DFT results

| formula | space group | functional | main peak of electron energy loss by TDDFT [eV] |
|---|---|---|---|
| vacancy-ordered double perovskite Cs2TcCl6 | Fm-3m | time-dependent r2SCAN | 23.4 |